According to r2SCAN, InAs (indium monoarsenide) (space group F-43m, No. 216) (pure shear stress on the (001) plane in the [110] direction) has a volume change (at 21% shear strain) of -0.4 %, a volume change (at 24.5% shear strain) of -0.7 %, a volume change (at 28% shear strain) of -1.0 %, a volume change (at 31.5% shear strain) of -1.3 %, a volume change (at 35% shear strain) of -1.7 % and a volume change (at 38.5% shear strain) of -7.7 %.
At the r2SCAN level, CdTe (cadmium(II) telluride) (space group F-43m, No. 216) (under uniaxial compression along [110], all other stress components relaxed) (remark: past the first instability in r2SCAN) shows a volume change (at 24% compressive strain) of -11.1 %.